[r²SCAN with semicore states] glassy InGaZnO4, In atom (bonded to 6 O at 2.11 to 2.28 Å), quenched sample no. 5, free of defects (remark: such values missed their lab check, which had only other elements; a learned potential made the glass): ¹¹⁵In quadrupolar coupling constant C_Q = -145 MHz